Relaxed structures from a DFT study of Ni on W's site at the 1/2⟨111⟩ edge dislocation in W (Im-3m)

They can include metastable forms and reference structures, such as a clean host or a free molecule. Learned potentials proposed many of the starting structures, and made any amorphous part.

The defect in the dipole's cell (NiW608), relaxed in PBEsol with the first 428 atoms held:
609
Lattice="39.8148 0 0 0.4843 31.2347 -2.5757 0 0 7.7272" pbc="T T T"
W 0.711 15.689 -1.291
W 3.355 15.82 -1.294
W 6.01 15.929 -1.294
W 14.012 15.882 -1.284
W 8.679 15.984 -1.291
W 11.351 15.967 -1.287
W 27.293 19.743 -1.307
W 29.903 19.706 -1.28
W 32.508 19.807 -1.268
W 24.691 19.888 -1.308
W 22.074 20.048 -1.298
W 35.114 19.969 -1.275
W 37.748 20.111 -1.284
W 0.592 20.234 -1.29
W 19.429 20.182 -1.291
W 3.272 20.339 -1.292
W 16.762 20.297 -1.286
W 5.967 20.417 -1.292
W 11.377 20.444 -1.288
W 14.076 20.389 -1.286
W 8.672 20.455 -1.29
W 28.317 24.322 -1.302
W 25.301 24.433 -1.316
W 34.634 24.493 -1.264
W 22.467 24.559 -1.307
W 37.432 24.606 -1.277
W 0.388 24.712 -1.285
W 19.688 24.675 -1.297
W 3.152 24.807 -1.289
W 16.925 24.777 -1.291
W 5.909 24.88 -1.291
W 8.663 24.918 -1.29
W 11.415 24.911 -1.289
W 14.168 24.861 -1.289
W 28.538 28.661 -1.29
W 31.413 28.692 -1.287
W 25.661 28.755 -1.287
W 34.294 28.822 -1.287
W 22.781 28.905 -1.29
W 19.92 29.047 -1.291
W 37.164 28.962 -1.287
W 40.011 29.091 -1.287
W 3.028 29.21 -1.289
W 17.08 29.177 -1.29
W 5.849 29.31 -1.29
W 14.257 29.289 -1.29
W 8.653 29.368 -1.291
W 11.45 29.361 -1.29
W 31.744 24.36 -1.244
W 5.374 9.097 -0.057
W 7.901 9.272 -0.063
W 26.541 22.045 -0.076
W 0.574 0.068 -0.001
W 17.627 0.074 -0.002
W 3.426 0.197 -0.001
W 14.772 0.211 -0.003
W 6.273 0.311 -0.003
W 11.928 0.324 0
W 9.102 0.365 -0.002
W 34.573 4.195 0
W 37.372 4.295 -0.003
W 0.37 4.408 -0.006
W 3.21 4.536 -0.01
W 6.105 4.687 -0.01
W 12.079 4.715 -0.001
W 9.093 4.819 0
W 37.193 8.722 -0.002
W 39.901 8.827 -0.008
W 2.76 8.949 -0.023
W 10.375 9.293 0.041
W 37.052 13.234 0.002
W 39.701 13.363 0
W 2.523 13.502 -0.004
W 5.157 13.643 -0.005
W 7.801 13.742 -0.004
W 13.098 13.666 0.002
W 10.452 13.753 0
W 31.679 17.526 0.002
W 34.318 17.644 0.003
W 36.952 17.787 0.001
W 18.472 17.949 0.001
W 39.592 17.923 -0.003
W 2.43 18.047 -0.005
W 5.097 18.148 -0.005
W 15.82 18.071 0.002
W 7.779 18.21 -0.003
W 10.468 18.217 0
W 13.151 18.166 0.002
W 29.042 21.943 -0.008
W 23.981 22.227 -0.038
W 34.084 22.199 0.041
W 36.724 22.337 0.015
W 21.334 22.366 -0.014
W 18.644 22.481 -0.005
W 39.41 22.452 0.003
W 2.308 22.552 -0.002
W 5.031 22.632 -0.004
W 15.933 22.578 -0.001
W 7.758 22.681 -0.003
W 10.486 22.687 -0.001
W 13.212 22.651 0
W 27.516 26.477 0.012
W 30.499 26.459 -0.01
W 24.566 26.638 -0.007
W 33.462 26.607 0.008
W 21.699 26.785 -0.009
W 36.336 26.751 0.008
W 18.875 26.91 -0.005
W 39.164 26.873 0.003
W 2.158 26.983 0
W 16.072 27.02 -0.002
W 4.952 27.076 -0.002
W 7.733 27.134 -0.003
W 10.508 27.145 -0.002
W 13.285 27.104 -0.001
W 33.269 30.965 0
W 36.119 31.087 -0.002
W 38.972 31.217 -0.001
W 12.895 9.13 0.063
W 31.534 22.019 0.076
W 7.845 6.914 1.249
W 33.685 1.962 1.288
W 36.509 2.071 1.286
W 39.346 2.193 1.285
W 2.385 2.325 1.284
W 13.895 2.44 1.286
W 5.261 2.468 1.286
W 8.141 2.579 1.282
W 11.014 2.568 1.288
W 36.365 6.465 1.286
W 39.13 6.564 1.281
W 2.091 6.674 1.271
W 4.908 6.789 1.259
W 11.331 6.902 1.325
W 36.219 10.936 1.29
W 38.894 11.047 1.287
W 1.731 11.175 1.279
W 4.355 11.326 1.27
W 6.958 11.479 1.267
W 9.565 11.543 1.288
W 12.173 11.461 1.306
W 33.473 15.345 1.292
W 36.124 15.464 1.291
W 38.766 15.598 1.287
W 1.592 15.734 1.284
W 14.896 15.844 1.292
W 4.239 15.86 1.281
W 12.24 15.945 1.29
W 6.899 15.955 1.283
W 9.57 15.986 1.287
W 28.16 19.714 1.275
W 30.771 19.728 1.302
W 25.556 19.831 1.266
W 33.374 19.86 1.307
W 22.949 19.998 1.275
W 35.988 20.02 1.298
W 20.313 20.139 1.283
W 38.631 20.154 1.289
W 1.483 20.271 1.284
W 17.653 20.261 1.288
W 4.169 20.369 1.283
W 6.868 20.435 1.285
W 12.278 20.431 1.289
W 14.973 20.361 1.29
W 9.574 20.457 1.287
W 29.625 24.324 1.299
W 26.275 24.381 1.25
W 32.724 24.407 1.321
W 23.402 24.52 1.266
W 35.573 24.531 1.308
W 20.612 24.637 1.277
W 38.357 24.643 1.295
W 1.309 24.746 1.289
W 17.845 24.745 1.283
W 4.072 24.835 1.286
W 15.086 24.836 1.286
W 6.828 24.898 1.285
W 9.58 24.921 1.286
W 12.332 24.899 1.287
W 26.622 28.713 1.289
W 29.496 28.659 1.29
W 32.372 28.73 1.287
W 23.739 28.855 1.287
W 35.253 28.87 1.289
W 20.871 29.001 1.285
W 38.115 29.006 1.289
W 1.141 29.131 1.288
W 18.025 29.135 1.285
W 3.97 29.246 1.286
W 6.786 29.336 1.285
W 12.383 29.343 1.285
W 15.196 29.255 1.286
W 9.586 29.374 1.285
W 3.644 8.994 2.544
W 6.228 9.16 2.504
W 8.746 9.3 2.54
W 27.375 21.99 2.507
W 24.843 22.174 2.525
W 1.525 0.112 2.575
W 4.377 0.238 2.574
W 15.724 0.166 2.573
W 7.218 0.338 2.571
W 12.874 0.291 2.574
W 10.042 0.362 2.574
W 35.505 4.226 2.575
W 38.308 4.331 2.572
W 1.313 4.449 2.568
W 4.167 4.583 2.566
W 7.089 4.737 2.574
W 13.058 4.661 2.581
W 10.076 4.81 2.566
W 38.098 8.755 2.572
W 0.982 8.865 2.564
W 11.222 9.255 2.642
W 35.28 13.158 2.579
W 37.936 13.276 2.577
W 0.766 13.408 2.574
W 3.401 13.55 2.571
W 13.976 13.623 2.578
W 6.037 13.683 2.571
W 11.336 13.732 2.577
W 8.685 13.758 2.573
W 32.56 17.559 2.578
W 35.196 17.692 2.578
W 37.831 17.834 2.575
W 0.66 17.966 2.572
W 16.705 18.033 2.577
W 3.317 18.084 2.57
W 14.043 18.138 2.578
W 5.99 18.174 2.571
W 8.675 18.219 2.573
W 11.364 18.205 2.576
W 29.852 21.943 2.608
W 32.369 22.081 2.645
W 34.953 22.248 2.605
W 22.222 22.323 2.556
W 19.544 22.444 2.569
W 37.614 22.377 2.585
W 0.498 22.487 2.577
W 16.838 22.548 2.574
W 3.215 22.581 2.572
W 14.12 22.63 2.576
W 5.939 22.653 2.572
W 8.667 22.688 2.573
W 11.395 22.68 2.575
W 28.518 26.434 2.583
W 31.505 26.505 2.575
W 25.536 26.583 2.568
W 22.649 26.739 2.566
W 34.427 26.659 2.583
W 37.282 26.793 2.581
W 19.814 26.871 2.57
W 40.102 26.911 2.577
W 3.09 27.016 2.574
W 17.005 26.986 2.572
W 5.88 27.1 2.573
W 8.658 27.144 2.573
W 11.433 27.137 2.574
W 14.212 27.08 2.574
W 31.377 30.904 2.578
W 34.218 31.004 2.575
W 37.07 31.13 2.574
W 3.022 6.712 3.841
W 5.87 6.835 3.829
W 5.223 11.382 3.842
W 7.826 11.514 3.846
W 26.424 19.783 3.842
W 23.821 19.945 3.847
W 27.263 24.342 3.824
W 24.346 24.479 3.839
W 21.538 24.598 3.849
W 34.625 1.996 3.863
W 37.454 2.111 3.861
W 0.48 2.236 3.86
W 3.342 2.372 3.86
W 14.856 2.39 3.862
W 6.223 2.512 3.862
W 11.973 2.532 3.86
W 9.099 2.584 3.859
W 37.286 6.497 3.86
W 0.238 6.599 3.854
W 8.96 6.919 3.85
W 12.319 6.864 3.899
W 37.113 10.971 3.865
W 39.78 11.088 3.86
W 2.609 11.222 3.852
W 13.041 11.413 3.883
W 10.437 11.53 3.874
W 34.358 15.382 3.868
W 37.005 15.508 3.865
W 39.646 15.643 3.862
W 2.473 15.778 3.858
W 15.778 15.802 3.867
W 5.124 15.897 3.857
W 13.127 15.916 3.867
W 7.788 15.974 3.86
W 10.46 15.981 3.864
W 29.031 19.7 3.86
W 31.639 19.763 3.882
W 34.242 19.916 3.879
W 21.195 20.095 3.856
W 36.866 20.067 3.87
W 18.542 20.222 3.863
W 39.518 20.195 3.863
W 2.377 20.306 3.859
W 15.868 20.331 3.865
W 5.068 20.395 3.859
W 7.77 20.447 3.861
W 13.178 20.412 3.865
W 10.476 20.453 3.863
W 30.748 24.329 3.899
W 33.686 24.453 3.89
W 36.505 24.568 3.879
W 18.767 24.71 3.857
W 39.28 24.678 3.868
W 2.231 24.778 3.863
W 16.005 24.808 3.861
W 4.99 24.859 3.861
W 7.746 24.911 3.861
W 10.498 24.919 3.862
W 13.25 24.882 3.862
W 27.58 28.676 3.862
W 30.454 28.664 3.868
W 24.7 28.804 3.863
W 33.333 28.774 3.864
W 36.209 28.917 3.865
W 21.824 28.954 3.861
W 39.063 29.049 3.864
W 18.971 29.092 3.86
W 2.086 29.171 3.863
W 16.137 29.217 3.861
W 4.91 29.28 3.861
W 13.319 29.319 3.861
W 7.72 29.356 3.861
W 10.518 29.371 3.861
W 16.676 0.12 5.149
W 5.325 0.277 5.149
W 13.822 0.253 5.149
W 8.161 0.356 5.148
W 36.438 4.259 5.149
W 39.246 4.369 5.146
W 2.259 4.491 5.142
W 5.133 4.634 5.141
W 11.078 4.768 5.137
W 39.001 8.79 5.146
W 1.873 8.905 5.135
W 4.513 9.043 5.108
W 7.064 9.223 5.073
W 1.645 13.455 5.149
W 4.278 13.598 5.146
W 6.918 13.717 5.147
W 38.711 17.879 5.149
W 1.544 18.008 5.147
W 4.206 18.118 5.146
W 6.884 18.195 5.147
W 28.222 21.951 5.107
W 25.703 22.115 5.086
W 23.107 22.277 5.124
W 20.442 22.406 5.141
W 17.742 22.515 5.148
W 4.122 22.608 5.147
W 6.848 22.669 5.148
W 29.501 26.424 5.149
W 23.604 26.691 5.143
W 20.755 26.829 5.144
W 17.939 26.949 5.147
W 6.806 27.119 5.148
W 9.583 27.148 5.149
W 15.141 27.052 5.149
W 39.438 0.025 5.15
W 2.475 0.155 5.151
W 10.984 0.347 5.151
W 14.028 4.606 5.156
W 8.095 4.783 5.159
W 36.287 8.69 5.151
W 12.057 9.2 5.225
W 9.556 9.3 5.156
W 36.167 13.195 5.154
W 38.819 13.319 5.152
W 12.218 13.703 5.154
W 9.568 13.762 5.15
W 33.439 17.599 5.154
W 36.074 17.739 5.153
W 17.589 17.992 5.153
W 14.932 18.106 5.154
W 9.572 18.221 5.15
W 12.259 18.189 5.153
W 30.696 21.97 5.212
W 33.223 22.145 5.207
W 35.836 22.293 5.172
W 38.511 22.415 5.157
W 1.403 22.52 5.151
W 15.027 22.606 5.151
W 9.577 22.69 5.15
W 12.304 22.668 5.151
W 26.515 26.529 5.15
W 32.489 26.555 5.159
W 35.384 26.706 5.16
W 38.225 26.834 5.155
W 1.223 26.947 5.152
W 4.022 27.047 5.15
W 12.358 27.123 5.15
W 32.322 30.931 5.152
W 35.168 31.045 5.15
W 38.021 31.173 5.15
W 35.567 2.032 6.438
W 38.399 2.151 6.436
W 1.431 2.28 6.436
W 4.301 2.42 6.437
W 12.933 2.49 6.436
W 7.182 2.55 6.436
W 10.057 2.582 6.439
W 35.444 6.435 6.438
W 38.208 6.53 6.435
W 1.163 6.636 6.426
W 3.961 6.749 6.413
W 6.849 6.882 6.393
W 35.324 10.903 6.442
W 38.005 11.008 6.439
W 0.849 11.131 6.433
W 3.483 11.273 6.424
W 6.089 11.435 6.417
W 8.694 11.537 6.429
W 35.241 15.422 6.443
W 37.886 15.553 6.44
W 13.293 6.811 6.466
W 10.273 6.922 6.451
W 11.304 11.501 6.455
W 19.299 15.62 -1.288
W 16.66 15.758 -1.285
W 26.237 4.123 -0.001
W 29.008 4.099 0.001
W 31.786 4.124 0.002
W 23.455 4.198 -0.001
W 20.667 4.304 0.006
W 17.844 4.417 0.004
W 14.993 4.554 0.006
W 23.574 8.639 0.004
W 26.27 8.576 0.034
W 29.012 8.553 -0.001
W 31.744 8.573 0.003
W 34.471 8.634 0.002
W 20.868 8.728 -0.005
W 18.162 8.838 0.008
W 15.492 8.967 0.025
W 29.019 13.017 0
W 31.71 13.046 0.003
W 23.664 13.131 -0.005
W 26.336 13.052 -0.005
W 34.389 13.123 0.003
W 21.013 13.243 0
W 18.367 13.382 -0.002
W 15.733 13.527 0.002
W 26.379 17.538 -0.005
W 29.027 17.479 -0.001
W 23.743 17.664 -0.005
W 21.112 17.811 -0.002
W 27.609 30.898 -0.001
W 30.434 30.887 0.002
W 24.773 30.993 0.001
W 21.921 31.126 0
W 25.275 1.931 1.289
W 28.076 1.874 1.288
W 30.873 1.889 1.288
W 22.459 2.031 1.289
W 19.626 2.156 1.288
W 16.772 2.291 1.288
W 28.091 6.329 1.291
W 30.844 6.334 1.289
W 25.342 6.37 1.288
W 33.604 6.383 1.289
W 19.836 6.535 1.292
W 22.618 6.464 1.304
W 17.062 6.646 1.3
W 14.252 6.765 1.31
W 25.414 10.823 1.284
W 28.111 10.784 1.289
W 30.819 10.793 1.289
W 33.527 10.847 1.291
W 22.746 10.886 1.296
W 20.059 11.021 1.286
W 17.405 11.148 1.292
W 14.778 11.299 1.301
W 25.468 15.322 1.283
W 28.134 15.259 1.285
W 30.806 15.267 1.289
W 22.818 15.439 1.283
W 20.179 15.573 1.285
W 17.54 15.712 1.29
W 18.581 0.029 2.575
W 27.16 4.11 2.577
W 29.933 4.101 2.577
W 32.713 4.144 2.576
W 24.385 4.173 2.576
W 21.595 4.263 2.576
W 18.786 4.376 2.579
W 15.949 4.506 2.583
Ni 24.485 8.618 2.584
W 27.192 8.56 2.577
W 29.925 8.555 2.579
W 32.652 8.59 2.578
W 21.77 8.695 2.572
W 35.379 8.661 2.577
W 19.057 8.799 2.578
W 16.38 8.921 2.593
W 13.755 9.07 2.624
W 27.228 13.033 2.574
W 29.916 13.02 2.577
W 24.552 13.096 2.571
W 32.604 13.067 2.578
W 21.893 13.208 2.571
W 19.247 13.336 2.573
W 16.61 13.477 2.577
W 27.26 17.508 2.572
W 29.911 17.483 2.576
W 24.62 17.619 2.571
W 21.989 17.763 2.573
W 19.353 17.904 2.576
W 28.552 30.883 2.577
W 25.72 30.956 2.576
W 22.871 31.079 2.577
W 20.017 31.218 2.575
W 26.293 10.781 3.845
W 26.211 1.904 3.864
W 29.008 1.872 3.865
W 31.808 1.908 3.864
W 23.401 1.996 3.864
W 20.573 2.112 3.865
W 17.727 2.245 3.865
W 29.01 6.323 3.864
W 31.765 6.346 3.865
W 23.516 6.416 3.865
W 26.241 6.372 3.85
W 34.521 6.407 3.864
W 20.759 6.504 3.864
W 17.991 6.609 3.872
W 15.194 6.724 3.884
W 29.015 10.784 3.863
W 31.724 10.807 3.866
W 23.624 10.874 3.857
W 34.424 10.873 3.867
W 20.951 10.979 3.859
W 18.289 11.102 3.865
W 15.65 11.245 3.874
W 26.355 15.294 3.859
W 29.024 15.253 3.863
W 31.696 15.286 3.866
W 23.701 15.395 3.858
W 21.058 15.529 3.861
W 18.42 15.666 3.865
W 28.079 4.107 5.149
W 25.38 8.592 5.147
W 22.686 8.666 5.116
W 28.119 13.016 5.146
W 25.443 13.069 5.148
W 22.777 13.172 5.148
W 20.128 13.29 5.148
W 28.143 17.488 5.149
W 25.498 17.575 5.147
W 22.866 17.715 5.148
W 26.666 30.922 5.15
W 25.311 4.146 5.153
W 30.859 4.11 5.154
W 22.526 4.228 5.153
W 33.642 4.167 5.152
W 19.726 4.338 5.154
W 16.899 4.46 5.158
W 28.096 8.555 5.157
W 30.831 8.562 5.152
W 33.563 8.61 5.154
W 19.96 8.763 5.155
W 17.267 8.878 5.162
W 14.618 9.016 5.188
W 30.813 13.03 5.154
W 33.497 13.093 5.154
W 17.488 13.429 5.151
W 14.855 13.576 5.154
W 30.795 17.498 5.153
W 20.233 17.858 5.151
W 29.492 30.879 5.152
W 23.824 31.036 5.153
W 20.969 31.171 5.151
W 27.144 1.886 6.441
W 29.94 1.877 6.439
W 32.745 1.933 6.44
W 24.339 1.959 6.44
W 21.516 2.071 6.439
W 18.678 2.199 6.441
W 15.815 2.34 6.439
W 27.177 6.336 6.439
W 29.928 6.326 6.441
W 24.429 6.39 6.441
W 32.683 6.363 6.441
W 21.676 6.471 6.442
W 18.913 6.571 6.445
W 24.519 10.847 6.435
W 27.214 10.794 6.436
W 29.918 10.786 6.44
W 32.625 10.824 6.442
W 21.838 10.944 6.435
W 19.172 11.06 6.439
W 16.527 11.194 6.447
W 27.244 15.272 6.436
W 29.915 15.256 6.439
W 32.585 15.313 6.443
W 24.584 15.359 6.434
W 21.938 15.482 6.435
W 16.132 6.686 6.456
W 13.908 11.356 6.457
